When the band of the Si-O stretch of O bonded to Hf and Si (mixed with the Si-O stretch of OH bonded to Si; one mode per cell) at the reacting site after the step O-Hf(OMe)3* → O-HfH(OMe)2* + H2C=O (earlier: Hf(OMe)4 monomer binds at O-H and loses OMe as MeOH) on α-cristobalite SiO2(101) surface with 4.9 single silanol groups per nm² (1.6 nm² per periodic cell) is calculated with rev-vdW-DF2 (remark: such values missed their lab check in r2SCAN+rVV10; the product may have lower forms), the harmonic vibrational frequency is 979 1/cm.
We ran PBEsol on the band of the symmetric Si-C stretch of CH3 bonded to Si (one mode per cell) at the reacting site after the step N-H* + SiMe3(NMe2) → N-SiMe3* + HNMe2 on amorphous Si3N4 at surface coverages of 4.3 nm⁻² for NH2 and 4.3 nm⁻² for NH (1.2 nm² per periodic cell) (remark: such values missed their lab check in r2SCAN+rVV10; one small patch, and a learned potential made the glass; the product may have lower forms; less sure, as it couples to atoms that were held) and found that its harmonic vibrational frequency is 628 1/cm.
We ran PBEsol on the band of the symmetric Si-H stretch of SiH2 bonded to two Ge (one mode per cell) at the reacting site before the step SiH2* → SiH* + H* (bridging neighbouring atoms of two dimers in one row (Ge and Ge)) on otherwise clean Si(001)-2×1, with its top layer of Ge (2.4 nm² cell) and found that its harmonic vibrational frequency is 2063 1/cm.
We ran rev-vdW-DF2 on the band of the symmetric Ru-F stretch of F bonded to three Ru (one mode per cell) at the reacting site after the step WF6 → WF5* + F* on clean Ru(0001) (1.0 nm² per periodic cell) (remark: such values missed their lab check in r2SCAN+rVV10; the product may have lower forms) and found that its harmonic vibrational frequency is 376 1/cm.
When the band of the bend of OH bonded to two Hf (the 2nd highest in wavenumber of 3 such; one mode per cell) at the reacting site before the step O-H* + O-HfCl3* → (O)2HfCl2* + HCl (earlier: HfCl4 binds at O-H and loses Cl as HCl; one surface proton had also moved) on hydroxyl-covered monoclinic HfO2(001) with 7.6 bridged OH groups per nm² (1.1 nm² per periodic cell) is calculated with PBEsol (remark: such values missed their lab check in r2SCAN+rVV10), the harmonic vibrational frequency is 1018 1/cm.
We ran PBEsol on the band of the skeletal bend at N bonded to two C and two Ir (mixed with the antisymmetric Ir-N stretch of N bonded to two C and two Ir; skeletal bend at Ir bonded to 9 Ir and N; the 2nd highest in wavenumber of 3 such; one mode per cell) at the reacting site before the step SiMe3* → SiMe2* + Me* (earlier: SiMe3(NMe2) dissociates at its bond to NMe2) on bare Ir(111) (1.0 nm² cell) (remark: such values missed their lab check in r2SCAN+rVV10) and found that its harmonic vibrational frequency is 421 1/cm.
When the complex formed by a boron atom occupying a gallium lattice site and fluorine at an interstitial site in GaN (gallium(III) nitride) (charge 0, C1 but nearly Cs symmetry, local vibrational mode: the highest of 7, shared by the defect's B and F) is calculated with r2SCAN, the harmonic frequency is 1087 1/cm and the harmonic LVM frequency for ¹⁰B instead of ¹¹B at the defect B site is 1123 1/cm.
When the complex formed by a magnesium atom occupying a silicon lattice site and a phosphorus atom occupying a carbon lattice site in 4H-silicon carbide (4H polytype, charge -1, C3v symmetry, local vibrational mode: the 2nd highest of 5, mostly of atoms other than the defect's Mg) is calculated with RPBE at r2SCAN's lattice (remark: may lie within the host's longitudinal optical band), the harmonic frequency is 955 1/cm.
We ran PBEsol on the band of the bend of CH bonded to two C and two Mo (mixed with the bend of CH bonded to two C and Mo; C-C stretch of CH bonded to two C and Mo; the 4th highest in wavenumber of 7 such; 2 modes per cell) at the reacting site before the step C5H5* → C5H4* + H* (earlier: Cp is adsorbed alone) on clean Mo(110) (1.1 nm² per periodic cell) (remark: such values missed their lab check in r2SCAN+rVV10) and found that its ω_harm (intensity-weighted mean) is 1002 1/cm.